Computed values

## Ca2DyO3 (P-3m1)
GGA-PBEsol results
E_f: -3.02 eV/atom

## Ir3 Ti4 W1 (I4/mmm, #139)
OFR2 results
remark: doubtful: it includes the strain energy of another functional's geometry
E_f: -0.77 eV/atom

## Cd1 K1 Li1 S2 (P3m1, #156)
r²SCAN results
E_f: -1.24 eV/atom

## Ca1 Mo1 O6 Sr2 (C2/m, #12)
HSE results
E_f: -2.70 eV/atom

## Ti1 Zn1 (Cmmm, #65)
TM results
E_f: -0.22 eV/atom

## ScRhTe (F-43m)
r²SCAN results
E_f: -1.21 eV/atom

## Pb1 Pt3 Si2 Ti3 (Imm2, #44)
r²SCAN results
E_f: -0.90 eV/atom

## Ca2ZnH3O3F3 (Cm)
r²SCAN results
E_f: -2.46 eV/atom

## Ir1 Mo1 Ru1 W1 (Pmmm, #47)
r²SCAN results
E_f: -0.13 eV/atom

## Ag1 Al6 Au3 Sr2 (P-6m2, #187)
r²SCAN results
E_f: -0.52 eV/atom

## Ca1 Mg1 Te2 (R-3m, #166)
PBEsol+D3(BJ) results
remark: doubtful: it includes the strain energy of another functional's geometry
E_f: -1.27 eV/atom

## Ag2 Bi1 In4 Ni2 Sb3 (C2, #5)
r2SCAN+rVV10 results
E_f: 0.09 eV/atom

## S3 Se7 Sn1 W4 (P3m1, #156)
LDA results
E_f: -0.34 eV/atom

## Bi2 K1 Rb1 S4 (C2, #5)
optB86b-vdW results
remark: doubtful: it includes the strain energy of another functional's geometry
E_f: -0.87 eV/atom

## Zn3AsBrCl2 (Pm)
r2SCAN+rVV10 results
remark: doubtful: it includes the strain energy of another functional's geometry
E_f: -0.91 eV/atom

## Al4 Nb3 Ta1 V4 (Pmm2, #25)
r2SCAN+SOC results
E_f: -0.25 eV/atom

## Cu2CdSiSTeSe2 (Cm)
optB86b-vdW results
remark: doubtful: it includes the strain energy of another functional's geometry
E_f: -0.34 eV/atom

## Nb3 Sc1 Zr2 (P-62m, #189)
SevenNet-l3i5 (machine-learned potential) results
E_f: 0.16 eV/atom

## Mo2 Ta2 W1 (I4mm, #107)
GGA-PBEsol results
E_f: -0.17 eV/atom

## Al1 O6 Sb2 Sc1 (R3m, #160)
GGA-PBEsol results
E_f: -2.27 eV/atom

## I1 Li1 Mg1 Se1 (R3m, #160)
GGA-PBEsol results
E_f: -1.25 eV/atom

## Hf1 In1 Ir1 Rh1 (I-4m2, #119)
LDA results
E_f: -0.77 eV/atom

## Cu2 Pd1 Sn2 (P-6m2, #187)
r²SCAN results
E_f: -0.08 eV/atom

## Au1 La4 Ru1 (Cmmm, #65)
mBEEF results
remark: doubtful: it includes the strain energy of another functional's geometry
E_f: -0.45 eV/atom

## Cd1 Se2 Sn1 (P-4m2, #115)
GGA-PBEsol results
E_f: -0.32 eV/atom

## Mo3 Ti1 (Immm, #71)
GGA-PBEsol results
E_f: -0.15 eV/atom

## AgMgZnGaS4 (I-4)
SevenNet-0 (machine-learned potential) results
E_f: -0.80 eV/atom

## BaCu2Se2 (P-3m1)
GGA-PBEsol results
E_f: -0.83 eV/atom

## TiTaWMo (Cmm2)
HSE results
E_f: -0.02 eV/atom

## Ni2 Rh1 Ta1 (P4/mmm, #123)
LDA results
E_f: -0.48 eV/atom

## Au1 Ba1 Sn3 (I4mm, #107)
r2SCAN+SOC results
remark: doubtful: it includes the strain energy of another functional's geometry
E_f: -0.57 eV/atom

## Al1 Ni2 W1 (P4/mmm, #123)
RPA@r2SCAN results
E_f: -0.23 eV/atom